Calculated properties

## Ni7Sn in Fm-3m, cubic, neutral point defect N_i, Sn-rich limit, 32-atom supercell
DFT (r2SCAN) results
formation energy: 0.32 eV